TaNbO₃Cl₄ in P1 by r2SCAN+D4 => energy of formation -2.28 eV/atom
BaRu₂P₂ in I4/mmm by r2SCAN meta-GGA => energy of formation -1.08 eV/atom